Simulation summary

r²SCAN predicts that YTi4N6 (Cmcm) has an enthalpy of formation of -1.8 eV per atom.
r²SCAN predicts that a random substitutional alloy of Ru0.25Co0.75 (P63/mmc, #194) has an enthalpy of formation of 0.1 eV per atom.
r2SCAN+U gives a random substitutional alloy of Ta2V0.75Ni0.25O6 (P42/mnm, #136) an enthalpy of formation of -3.0 eV per atom.
r²SCAN predicts that Zr5C3N2 (R-3m, #166) has an enthalpy of formation of -1.4 eV per atom.
r²SCAN predicts that a random alloy of Ba3V0.7Nb1.3O8 (R-3m) has an enthalpy of formation of -3.2 eV per atom.
r²SCAN predicts that Sc2SeS (R3m, #160) has an enthalpy of formation of -2.0 eV per atom.
r2SCAN+rVV10 predicts that a random substitutional alloy of ZnIn0.5Al1.5Te4 (I-4, #82) has an enthalpy of formation of -0.5 eV per atom.
r2SCAN+rVV10 predicts that a random substitutional alloy of Hf0.762Mo0.238S2 (P-3m1, #164) has an enthalpy of formation of -1.5 eV per atom.